Q: What does r²SCAN give for the (010) surface of La3In2 (Immm) (7.4 Å film)?
A: The density of states within about 0.2 eV of the Fermi level is 1.071 states/eV per atom.

Task: estimate the mBEEF result for a (1 1 0) slab of Al3Fe2Ir (#123) (4.1 Å film) (remark: doubtful).
Answer: density of states within about 0.2 eV of the Fermi level 0.625 states/eV per atom

Q: What does GGA-PBEsol give for AlIn2Ir2NiTi3 (#38)?
A: The density of states within about 0.2 eV of the Fermi level is 0.429 states/eV per atom, the shear modulus (Hill average) is 77.92 GPa, the Young's modulus (Hill average) is 202.6 GPa, the Poisson's ratio (Hill average) is 0.300, the longitudinal speed of sound in a polycrystal is 5.231 km/s and the transverse speed of sound in a polycrystal is 2.796 km/s.

Task: estimate the GGA-PBEsol result for the (110) surface of rutile VO2 (P42/mnm) (12.8 Å film).
Answer: density of states within about 0.2 eV of the Fermi level 0.376 states/eV per atom, spin polarisation near the Fermi level 85.36 % and largest spin moment on one atom 1.007 μB

Task: estimate the GGA-PBEsol result for a (0001) slab of Cu3Ga3Pd (#176) (10.4 Å film).
Answer: density of states within about 0.2 eV of the Fermi level 0.395 states/eV per atom

Task: estimate the GGA-PBEsol result for a (0 0 1) slab of Co5Pt2 (#12) (11.4 Å film).
Answer: density of states within about 0.2 eV of the Fermi level 1.106 states/eV per atom, spin polarisation near the Fermi level -72.00 % and largest spin moment on one atom 2.023 μB

Q: What does DFT-LDA give for a (1 0 0) slab of CaMnNiP2 (#119) (3.8 Å film)?
A: The density of states within about 0.2 eV of the Fermi level is 0.797 states/eV per atom, the spin polarisation near the Fermi level is -37.73 % and the largest spin moment on one atom is 2.218 μB.

Q: What does HSE give for a (1 0 0) slab of Au2ScY2 (#127) (11.9 Å film)?
A: The density of states within about 0.2 eV of the Fermi level is 0.689 states/eV per atom.

Q: What does r²SCAN give for a thin film exposing the (100) face of Al2Au2Sr (about 9 Å thick (on the ordered crystal's own axes), with In for the outermost Al)?
A: The density of states within about 0.2 eV of the Fermi level is 0.547 states/eV per atom.

Q: What does optB86b-vdW give for a (10-11) slab of AlLa2Pd6 (#166) (9.6 Å film)?
A: The density of states within about 0.2 eV of the Fermi level is 0.375 states/eV per atom.

Task: estimate the DFT-LDA result for a (1 1 0) slab of AlNbNi2 (#123) (17.6 Å film).
Answer: density of states within about 0.2 eV of the Fermi level 0.676 states/eV per atom

Q: What does GGA-PBEsol give for a thin film exposing the (100) face of As2LaZn (about 8 Å thick (on the ordered crystal's own axes))?
A: The density of states within about 0.2 eV of the Fermi level is 0.215 states/eV per atom.

Task: estimate the r²SCAN result for a (1 0 0) slab of AgCu2Mg (#139) (5.8 Å film).
Answer: density of states within about 0.2 eV of the Fermi level 0.337 states/eV per atom

Task: estimate the r²SCAN result for a (0 0 1) slab of AsPd8Zn2 (#71) (6.6 Å film).
Answer: density of states within about 0.2 eV of the Fermi level 0.545 states/eV per atom

Task: estimate the HSE result for a (0 0 1) slab of Cu2MnZn6 (#12) (11.3 Å film) (remark: not the ground state).
Answer: density of states within about 0.2 eV of the Fermi level 0.305 states/eV per atom and largest spin moment on one atom 4.163 μB

Task: estimate the GGA-PBEsol result for a thin film exposing the (10-10) face of AuSbYb (about 8 Å thick, with Cu for the outermost Au) (remark: doubtful: the average over energy may be far from the value at the Fermi level itself, and can even change the other way).
Answer: density of states within about 0.2 eV of the Fermi level 2.673 states/eV per atom